- SnSi2 [P6/mmm]: LDA (remark: doubtful: it includes the strain energy of another functional's geometry) total energy with respect to the Pm structure 256.1 meV/atom